With r²SCAN+rVV10, we obtain for Cu2TcI6 [No. 148] a theoretical band gap E_g of 0.46 eV. With r2SCAN, we obtain for MgMnGe [No. 129] a calculated density of 4.79 g/cm3, an atomization energy per atom of 3.24 eV per atom and a density of states at the Fermi level of 0.286 per eV per atom.